DFT results

Within vdW-DF-cx, PbSiS2Se2 (C2) (remark: doubtful: it includes the strain energy of another functional's geometry) is found to have a formation energy of -0.30 eV per atom.
SrHfV₂O₈ (C2/m) (under uniaxial strain of -0.75% in the [001] direction) was studied in DFT (r2SCAN), where its longest distance from O to its first shell of neighbours equals 1.753 Å and its mean transverse strain equals 0.218 %.
Cs3Na3H4F2 (Amm2) was studied in vdW-DF2, where its formation energy equals -1.07 eV per atom.
Within PET-OMat-S (machine-learned potential), Sn₂PbTe₃ (P6₃22) is found to have a volume of 34.4 Å³ per atom.
Within DFT-LDA, MoNiCu2 (P4mm) is found to have a formation energy of 0.04 eV per atom.
rocksalt CaO (+2% (110) biaxial strain) was studied in BLYP+D3, where its lowest optical phonon at the zone centre (negative if imaginary) equals 236.4 cm⁻¹.
Measurements on unstrained ZnSnO3 (R3c) find a band gap of 3.4 eV. Within DD-r2SCANH, LiNbO3-type ZnSnO₃ (R3c) (under uniaxial strain of +1.5% in the [11̄00] direction) is found to have a computed smallest direct gap of 4.052 eV.
SrPdZnGa₂ (I4̄m2) was studied in PET-OMAD-S (machine-learned potential), where its volume equals 19.7 Å³ per atom.